1. triclinic N4 Na1 Si6 (P1, triclinic): hybrid DFT (HSE06) calculated band gap 1.22 eV
2. trigonal Al10 Mg4 Zn7(011̄1) (P3̄, trigonal): DFT (r2SCAN) work function 4.12 eV